DFT results

Formula & Symmetry & System & Method & Remark & Reciprocal of the direction-averaged inverse hole effective mass [mₑ] \\
\hline
orthorhombic TiLa$_2$O$_5$ & Pnma & -1% biaxial strain in the (001) plane & DFT (r2SCAN) & - & 2.235 \\
monoclinic Al$_2$GeSiO$_7$ & Cm & - & optB88-vdW & doubtful & 1.918 \\